Simulation summary

With r²SCAN, we obtain for tetragonal GaGe2MgMn2 (space group P4mm, tetragonal) a net magnetization of 0.00 μ_B/atom. Calculations on triclinic F6HgSSi(100) surface (space group P-1, triclinic) with r²SCAN yield a valence band maximum below the vacuum level of 7.68 eV.